Computed values

Formula, Case, Theory, Remark, Elastic constant C11 [GPa], Elastic constant C12 [GPa], Elastic constant C13 [GPa], Elastic constant C33 [GPa], Elastic constant C44 [GPa]
Mg/Zr co-substituted wurtzite AlN with cation-site fractions of 16.7% Mg and 16.7% Zr, "(0001) thin film under -2% biaxial strain, one quasirandom Al₃₂Mg₈Zr₈N₄₈ supercell, monodomain state", LDA, not checked against measurements, 314, 157, 129, 270, 80